Calculated properties

compound	space group	system	functional	result
GaScYN3	#44	at a pressure of 10 GPa	DFT-PBEsol	average volume per atom 11.2 Å3/atom
HfNi4Au	F-43m	-	TM	E_f -0.45 eV per atom